Within CCSD(T)//ωB97X-D3(BJ), the electron-induced loss of a singly charged fluorine cation from gas-phase Si(GeH$_3$)F$_3$ leaving neutral Si(GeH$_3$)F$_2$ and 2 free electrons (remark: not checked against measurements) is found to have a thermodynamic threshold energy at 0 K of 24.21 eV. electron-impact ion-pair formation from gas-phase TiBr$_3$ giving TiBr$_2$⁺ and Br⁻ was studied in PBE0-D3(BJ)//ωB97X-D3(BJ) (remark: not checked against measurements), where its thermodynamic threshold energy at 0 K equals 8.47 eV. Within ωB97M-V//ωB97X-D3(BJ), the electron-attachment-induced fragmentation of vapor-phase ZrCl$_2$Br into ZrCl$_2$⁻ and neutral Br (remark: not checked against measurements) is found to have a thermodynamic threshold energy at 0 K of 2.96 eV. Within r²SCAN-D4//ωB97X-D3(BJ), the reaction W(CF$_3$)Cl$_5$(g) + e⁻ → W(CF$_3$)Cl$_4$⁺(g) + Cl(g) + 2e⁻ (remark: not checked against measurements) is found to have a thermodynamic threshold energy at 0 K of 10.64 eV. the gas-phase dissociative electron attachment e⁻ + Mo(CO)2(CNMe) → Mo(CO)(CNMe)⁻ + CO (CNMe: methyl isocyanide) was studied in B2GP-PLYP-D3(BJ)//ωB97X-D3(BJ) (remark: not checked against measurements; spin-contaminated), where its thermodynamic threshold energy at 0 K equals 1.67 eV. electron-impact ion-pair formation from gas-phase NCl$_2$Br giving NClBr⁺ and Cl⁻ was studied in r²SCAN-D4//ωB97X-D3(BJ) (remark: not checked against measurements), where its thermodynamic threshold energy at 0 K equals 7.60 eV. Within r²SCAN-D4//ωB97X-D3(BJ), the gas-phase ion-pair formation e⁻ + ScCl2(OEt) → ScCl(OEt)⁺ + Cl⁻ + e⁻ (remark: not checked against measurements) is found to have a thermodynamic threshold energy at 0 K of 7.87 eV. Within CCSD(T)//ωB97X-D3(BJ), the electron-induced loss of a singly charged iodine cation from gas-phase VI$_3$ leaving neutral VI$_2$ and 2 free electrons (remark: not checked against measurements; some of this molecule's thresholds have a large triples correction; includes a large, rough spin-orbit shift) is found to have a thermodynamic threshold energy at 0 K of 12.37 eV. Within B2GP-PLYP-D3(BJ)//ωB97X-D3(BJ), the gas-phase dissociative ionization e⁻ + Ga(dmae) → Ga⁺ + dmae + 2 e⁻ (dmae: 2-dimethylaminoethoxo) (remark: not checked against measurements) is found to have a thermodynamic threshold energy at 0 K of 10.57 eV. the gas-phase dissociative electron attachment e⁻ + MoCl5(SMe2) → MoCl4(SMe2)⁻ + Cl was studied in PBE0-D3(BJ)//ωB97X-D3(BJ) (remark: not checked against measurements), where its thermodynamic threshold energy at 0 K equals -0.88 eV. Within B2GP-PLYP-D3(BJ)//ωB97X-D3(BJ), the gas-phase dissociative electron attachment e⁻ + ZrCp(NMe2)3 → Zr(NMe2)3⁻ + Cp (remark: not checked against measurements) is found to have a thermodynamic threshold energy at 0 K of 4.11 eV. SH⁻ formation from gaseous Sn(SH)$_4$ by electron-induced ion-pair dissociation, leaving Sn(SH)$_3$⁺ was studied in B2GP-PLYP-D3(BJ)//ωB97X-D3(BJ) (remark: not checked against measurements), where its thermodynamic threshold energy at 0 K equals 7.84 eV. the gas-phase dissociative ionization e⁻ + HfI(NMe2) → HfI + NMe2⁺ + 2 e⁻ was studied in B2GP-PLYP-D3(BJ)//ωB97X-D3(BJ) (remark: not checked against measurements; spin-contaminated; a ground state's spin is unsure; the ion is taken intact, though it has a lower isomer), where its thermodynamic threshold energy at 0 K equals 13.12 eV. the gas-phase dissociative electron attachment e⁻ + AlMe(NHMe) → AlMe + NHMe⁻ was studied in ωB97M-V//ωB97X-D3(BJ) (remark: not checked against measurements), where its thermodynamic threshold energy at 0 K equals 2.12 eV. Within ωB97M-V//ωB97X-D3(BJ), the gas-phase dissociative electron attachment e⁻ + SnMeI2 → SnMeI⁻ + I (remark: not checked against measurements) is found to have a thermodynamic threshold energy at 0 K of -0.04 eV. the gas-phase dissociative ionization e⁻ + TaCl5(SMe2) → TaCl5⁺ + Me2S + 2 e⁻ was studied in PBE0-D3(BJ)//ωB97X-D3(BJ) (remark: not checked against measurements), where its thermodynamic threshold energy at 0 K equals 11.10 eV.